Simulation summary

formula; space group; system; method; γ_surf [J/m2]
IrSn4 (010); Ccce, No. 68; 5.7 Å film; DFT (PBEsol); 0.6